Computed values

compound & theory & result \\
\hline
Ga$_{0.1875}$In$_{0.8125}$As/In$_{0.25}$Al$_{0.75}$As$_{0.5}$Sb$_{0.5}$ heterojunction, strained to In$_{0.75}$Al$_{0.25}$As (001) & HSE06 with spin–orbit coupling & ΔE$_{c}$ (In0.25Al0.75As0.5Sb0.5 relative to Ga0.1875In0.8125As) 1.17 eV; ΔE$_{v}$ (Ga0.1875In0.8125As relative to In0.25Al0.75As0.5Sb0.5) -0.0365 eV; calculated E$_{g}$(Ga0.1875In0.8125As) 0.406 eV; calculated E$_{g}$(In$_{0.25}$Al$_{0.75}$As$_{0.5}$Sb$_{0.5}$) 1.54 eV \\
Ga$_{0.4375}$In$_{0.5625}$As/Al$_{0.0625}$Ga$_{0.9375}$As$_{0.75}$Sb$_{0.25}$ heterojunction, strained to InP (001) & HSE06 with spin–orbit coupling & ΔE$_{c}$ (Al0.0625Ga0.9375As0.75Sb0.25 relative to Ga0.4375In0.5625As) 0.339 eV; ΔE$_{v}$ (Ga0.4375In0.5625As relative to Al0.0625Ga0.9375As0.75Sb0.25) -0.252 eV; calculated E$_{g}$(Ga0.4375In0.5625As) 0.601 eV; calculated E$_{g}$(Al$_{0.0625}$Ga$_{0.9375}$As$_{0.75}$Sb$_{0.25}$) 0.688 eV \\
Ge$_{0.1875}$Si$_{0.8125}$/Ge$_{0.3125}$Si$_{0.6875}$ heterojunction, strained to Si$_{0.75}$Ge$_{0.25}$ (001) & HSE06 with spin–orbit coupling & ΔE$_{c}$ (Ge0.3125Si0.6875 relative to Ge0.1875Si0.8125) 0.108 eV; ΔE$_{v}$ (Ge0.1875Si0.8125 relative to Ge0.3125Si0.6875) -0.106 eV; calculated E$_{g}$(Ge0.1875Si0.8125) 1.01 eV; calculated E$_{g}$(Ge0.3125Si0.6875) 1.01 eV \\
GaAs0.5Sb0.5/AlAs0.5625Sb0.4375 on InP(001) & HSE06 with spin–orbit coupling & ΔE$_{c}$ (AlAs$_{0.5625}$Sb$_{0.4375}$ relative to GaAs$_{0.5}$Sb$_{0.5}$) 0.313 eV; ΔE$_{v}$ (GaAs$_{0.5}$Sb$_{0.5}$ relative to AlAs$_{0.5625}$Sb$_{0.4375}$) 0.498 eV; calculated E$_{g}$(GaAs$_{0.5}$Sb$_{0.5}$) 0.741 eV; calculated E$_{g}$(AlAs$_{0.5625}$Sb$_{0.4375}$) 1.55 eV \\